formula; space group; case; functional; calculated largest spacing between adjacent energy levels near the Fermi level [eV]; calculated E_LUMO − E_HOMO [eV]; experiment
Mg2SiO4; Cmc21; Ru substituting for Mg (4-fold site), 1 in 12; DFT-HSE06; 3.387; 3.387; undoped Mg2SiO4 (forsterite, Pnma): band gap = 8.8 eV
In₄P₃As; I2₁2₁2₁; Pb substitutional on In (next to 4 P), Pb doping level: 6.25%; DFT-HSE06; 0.478; 0.000; -
AlB₅N₆; C2; Ga substitutional on B (site 2 of 3), 1 out of 20; DD-RSH-CAM; 5.800; 5.800; -
CdZn₅S₅Se; R3; neutral antisite Se on the Zn sublattice (site 2 of 3), 24 atoms per supercell; DFT-HSE06; 2.152; 2.152; -